Calculated properties

We ran SCAN on gamma-Si3N4 (remark: doubtful: it includes the strain energy of another functional's geometry) and found that its ΔE relative to P63/m is 160.5 meV per atom.